{"formula": "vacuum-separated HfO₂ (100) slab containing 6 cation planes and constructed from the non-centrosymmetric orthorhombic structure (space group Pca2_1)", "case": "polar axis c, 1×2 cell, bare, doped with 1 N for O and 1 F for O per 51 Å² cell, dopants in the second cation layer", "xc": "r²SCAN on r²SCAN+rVV10 geometries", "remark": "not checked against measurements; the doped film is only metastable", "nitrogen dissolution energy (HF + NH₃ in, H₂O out) [eV per N]": 1.918, "change in E_vac(dopant side) − E_vac(far side) due to doping [eV]": -0.42}